Computed values

crystal & symmetry & functional & density of states within about 0.2 eV of the Fermi energy [states/eV per atom] & near-E$_{F}$ spin polarization [%] & maximum atom-resolved spin moment [μB] \\
\hline
orthorhombic Ni$_{5}$Mn & Cmmm & BEEF-vdW & 1.009 & -30.90 & 3.196 \\